Computed values

Compound, Case, Method, Remark, ΔE vs. 0.5 BaTiO3 (perovskite) + 0.5 BaSnO3 (perovskite) [meV per formula unit]
perovskite BaTiO3/BaSnO3 (111) superlattice, "period of 1 + 1 cation planes, relaxed to zero stress", HSE06 on r2SCAN+rVV10 geometries, not checked against measurements, -7.3